Computed values

tetragonal Lu₂VAsO₈ in I-4m2 / PET-OMAD-S (machine-learned potential) / volume: 13.0 Å³/atom